DFT results

Formula; Symmetry; System; Functional; Remark; Result
YScTi2O7; C2; -; DFT-PBEsol; -; bulk modulus B0 131 GPa
Au3Sn2Ge2; C2/m; -; DFT-HSE06; -; electronic DOS in a window of about ±0.2 eV centered on the Fermi energy 0.279 states/eV per atom
SrMg2PtGe; I4mm; neutral Ge vacancy, 25-atom cell; DFT-r2SCAN; -; "average outward breathing displacement of the defect's nearest neighbours 0.076 Å; maximum host-atom displacement 0.094 Å"
CoPt2Ni3; P-3m1; (10-10) surface, 6.8 Å film; DFT-HSE06; -; "electronic DOS in a window of about ±0.2 eV centered on the Fermi energy 0.287 states/eV per atom; electron spin polarization in an energy window around EF -10.74 %"
MgWRh2; P4/mmm; (110) surface, 4.0 Å film; HISS; -; calculated Eg 0.00 eV
Pt2Ni4Al5Ga; I4mm; far pair; DFT-HSE06; doubtful: it includes the strain energy of another functional's geometry; energy of the pair relative to the two isolated defects 0.185 eV
NbSn2 (101); I4/mcm; 8.6 Å film; DFT-PBEsol; -; WF 4.32 eV
inverse Heusler Fe2CoSi (110); F-43m; 7.8 Å film; DFT (LDA); -; largest local magnetic moment (spin contribution) 2.550 μ_B
RuCoGa2; Fm-3m; (110) surface, 10.3 Å film; MGGAC; -; electronic DOS in a window of about ±0.2 eV centered on the Fermi energy 0.488 states/eV per atom
MgTiIrGa (110); F-43m; 6.6 Å film; HSEsol+SOC; -; calculated Eg 0.00 eV
La2CoPtGe4; Amm2; (010) surface, 6.4 Å film; DFT-r2SCAN; -; WF 3.84 eV
SrMg2O3 (100); Immm; 10.0 Å film; DFT-HSE06; -; calculated minimum direct band gap 3.692 eV
RhPtNi2Ge2; P4mm; aluminum atom occupying a germanium lattice site (next to 4 Ni, 4 Pt and 1 Rh), 12.5% Al; TM; -; electronic DOS in a window of about ±0.4 eV centered on the Fermi energy 0.565 states/eV per atom
FeCoPt; I4mm; (100) surface, 5.3 Å film; MS0; doubtful: it includes the strain energy of another functional's geometry; surface energy γ 2.04 J m-2
NiPS; P21/c; -; DFT-PBEsol; -; bulk modulus B0 140 GPa
Ti3Mo5 (010); C2/m; 4.5 Å film; DFT-r2SCAN; -; electronic DOS in a window of about ±0.2 eV centered on the Fermi energy 1.522 states/eV per atom